formula & space group & theory & result \\
\hline
LiCuVO4 & Imma, orthorhombic & r2SCAN+U & nearest neighbours (V–O) 1.67 Å; nearest neighbours (Cu–O) 1.97 Å; nearest neighbours (Li–O) 2.09 Å \\
C12H8N2O4S3 & P2_12_12, orthorhombic & r2SCAN+rVV10 & nearest neighbours (C–H) 1.08 Å; nearest neighbours (O–N) 1.23 Å; nearest neighbours (C–C) 1.38 Å; nearest neighbours (C–S) 1.78 Å; nearest neighbours (S–S) 2.07 Å \\
Rh7Pt4Ga & P-1, triclinic & r²SCAN & nearest neighbours (Rh–Rh) 2.63 Å; nearest neighbours (Pt–Ga) 2.66 Å; nearest neighbours (Rh–Pt) 2.67 Å; nearest neighbours (Rh–Ga) 2.69 Å; nearest neighbours (Pt–Pt) 2.70 Å \\
Y9Mg5Rh4 & P4/mmm, tetragonal & r²SCAN & nearest neighbours (Y–Rh) 2.81 Å; nearest neighbours (Mg–Mg) 3.15 Å; nearest neighbours (Y–Mg) 3.28 Å \\